DFT results

We ran DFT (PBEsol) on K5AgO2Te (P4/mmm, #123) and found that its enthalpy of formation is -1.02 eV/atom.

When CsCuBr3 (I4/mmm) is calculated with PET-OMat-S (machine-learned potential), the enthalpy of formation is -1.07 eV/atom.

When YPt2B2 (Fddd, #70) is calculated with HSE06 hybrid DFT (remark: doubtful: it includes the strain energy of another functional's geometry), the enthalpy of formation is -0.68 eV/atom.

When Sc2MnCuGa4 (Amm2, #38) is calculated with DFT-LDA (remark: doubtful: it includes the strain energy of another functional's geometry), the enthalpy of formation is -0.45 eV/atom.

We ran r2SCAN meta-GGA on MoNi5 (Cmmm, #65) (remark: doubtful: it includes the strain energy of another functional's geometry) and found that its enthalpy of formation is 0.00 eV/atom.

We ran DFT (PBEsol) on Hf3Zr3CoSb2 (P-62m, #189) and found that its enthalpy of formation is -0.62 eV/atom.

Measurements on AgBiS2 (phase not stated) find a formation enthalpy of -118.6 kJ/mol (298 K, EMF). We ran PBEsol+D3 on silver bismuth sulfide (P4mm, #99) and found that its enthalpy of formation is -0.26 eV/atom.

When Na9AsTe3 (Pm-3m, #221) is calculated with WC (remark: doubtful: it includes the strain energy of another functional's geometry), the enthalpy of formation is -0.73 eV/atom.

We ran optB88-vdW on SrGa2As2 (P63/mmc, #194) and found that its enthalpy of formation is -0.73 eV/atom.

We ran HSE06 hybrid DFT on EuHg (Pm-3m, #221) (relaxed from Pnma) (remark: doubtful: it includes the strain energy of another functional's geometry) and found that its enthalpy of formation is -0.53 eV/atom.

We ran r2SCAN+rVV10 on ZrTiSe2Te2 (P-3m1, #164) and found that its enthalpy of formation is -1.18 eV/atom.

We ran rVV10 on Au2InGaSe2Te2 (C2, #5) (remark: doubtful: it includes the strain energy of another functional's geometry) and found that its enthalpy of formation is -0.18 eV/atom.

When SrAg2Te2 (P-3m1, #164) is calculated with rev-vdW-DF2, the enthalpy of formation is -0.73 eV/atom.

We ran rev-vdW-DF2 on Y2Pt3PdSn2 (P3m1, #156) (remark: doubtful: it includes the strain energy of another functional's geometry) and found that its enthalpy of formation is -0.99 eV/atom.

When V3Pd (Pm-3m, #221) is calculated with r2SCAN meta-GGA, the enthalpy of formation is 0.02 eV/atom.

We ran BEEF-vdW on TcOF4 (C2/c, #15) and found that its enthalpy of formation is -2.02 eV/atom.